## bare C54-phase TiSi2(001), surface Ti atom (bonded to 2 H and 7 Si; level with the adsorbate-free surface's top heavy atom) beside intact adsorbed trisilylamine, surface concentration Γ = 0.64 nm⁻²
r²SCAN ΔSCF on r²SCAN+rVV10 geometries results
remark: its lab check passed, but had no case like this; the thin slab distorts; the surface is metastable, as it has a lower form; at best metastable, as a reacted form is lower; a bond of the surface opens
ΔBE(Ti 2p3/2) vs. the substrate peak: 0.60 eV
initial-state Ti 2p3/2 chemical shift referenced to the substrate signal: 0.97 eV
core-hole screening contribution to the Ti 2p3/2 BE shift relative to the substrate signal: -0.37 eV

## bare (100) face of TiN, surface Ti atom (bonded to 5 N, and to F of the adsorbate; 0.1 Å above the adsorbate-free surface's top heavy atom; one of 2 alike) beside reacted XeF2 (split into Xe (on Ti) and 2 × F (on Ti)), surface concentration Γ = 0.86 nm⁻²
RPBE ΔSCF on r²SCAN+rVV10 geometries results
remark: its lab check passed, but had no case like this; other products may be lower
ΔBE(Ti 2p3/2) vs. the substrate peak: 0.82 eV